crystal, functional, TS Mo···N distance (bond cleavage) [Å], "abs(ν_imag) at the TS, rigid slab [1/cm]", net Bader charge of the adsorbate at the transition state [e], zero-point energy correction to the forward activation energy [eV]
reaction Mo((CH3)3CN)(NH2)* → Mo((CH3)3CN)* + NH2* on Mo/N-terminated β-Mo2N(001), rev-vdW-DF2, 2.99, 162, -0.80, -0.03